A two-dimensional (2D) nanosheet of Ba3SrF4I4 was studied in PBEsol (remark: doubtful), where its average bond length from Ba to its 4 closest atoms equals 2.638 Å.